## bare Ir(111), Si atom (in Cl3Si; bonded to 3 Cl, and to Ir of the surface) of reacted Si2Cl6 (split into Cl2Si (on Ir), Cl3Si (on Ir) and Cl (on Ir)), coverage 0.98 per nm²
r2SCAN+rVV10 results
remark: other products may be lower
shortest Si-Cl bond distance: 2.06 angstrom
longest Si–Cl bond length: 2.17 angstrom
adsorbate–surface Si–Ir bond length: 2.27 angstrom
z − z(top heavy atom of the adsorbate-free surface): 2.3 angstrom

## a-SiO₂ (4.1 OH/nm²), Si atom (in Cl3Si; bonded to 3 Cl, and to O of the surface) of the adsorbed product of the step O-H* + Si(nPr)Cl3 → O-SiCl3* + C3H8, coverage 0.69 per nm²
r2SCAN+rVV10 results
remark: one small patch, and a learned potential made the glass; the surface is metastable, as it has a lower form; the product may have lower forms
shortest Si-Cl bond distance: 2.01 angstrom
longest Si–Cl bond length: 2.05 angstrom
adsorbate–surface Si–O bond length: 1.60 angstrom
z − z(top heavy atom of the adsorbate-free surface): 0.4 angstrom

## amorphous InGaZnO4 with 6.9 OH per nm², Si atom (in Cl5Si2; bonded to 2 Cl and Si, and to O of the surface) of reacted Si2Cl6 (split into Cl5Si2 (on O) and Cl (on Ga)), coverage 0.86 per nm²
r2SCAN+rVV10 results
remark: one small patch, and a learned potential made the glass; the surface is metastable, as it has a lower form; other products may be lower
shortest Si-Cl bond distance: 2.05 angstrom
longest Si–Cl bond length: 2.08 angstrom
bonded Si–Si distance: 2.36 angstrom
adsorbate–surface Si–O bond length: 1.61 angstrom
z − z(top heavy atom of the adsorbate-free surface): 0.8 angstrom

## clean TiN(100), Si atom (in Cl3Si; bonded to 3 Cl, and to Ti of the surface) of reacted SiCl4 (split into Cl3Si (on Ti) and Cl (on Ti)), coverage 0.86 per nm²
r2SCAN+rVV10 results
remark: other products may be lower
shortest Si-Cl bond distance: 2.06 angstrom
longest Si–Cl bond length: 2.22 angstrom
adsorbate–surface Si–Ti bond length: 2.63 angstrom
z − z(top heavy atom of the adsorbate-free surface): 2.4 angstrom

## bare RuAl(110), Si atom (bonded to 3 Cl and Si; one of 2 alike) of intact adsorbed Si2Cl6, coverage 1.00 per nm²
r2SCAN+rVV10 results
remark: at best metastable, as a reacted form is lower
shortest Si-Cl bond distance: 2.04 angstrom
longest Si–Cl bond length: 2.06 angstrom
bonded Si–Si distance: 2.37 angstrom
z − z(top heavy atom of the adsorbate-free surface): 3.5 angstrom

## bare Cu(111), Si atom (in Cl5Si2; bonded to 3 Cl and Si) of reacted Si2Cl6 (split into Cl5Si2 (on Cu) and Cl (on Cu)), coverage 1.14 per nm²
r2SCAN+rVV10 results
remark: other products may be lower
shortest Si-Cl bond distance: 2.04 angstrom
longest Si–Cl bond length: 2.08 angstrom
bonded Si–Si distance: 2.37 angstrom
z − z(top heavy atom of the adsorbate-free surface): 3.2 angstrom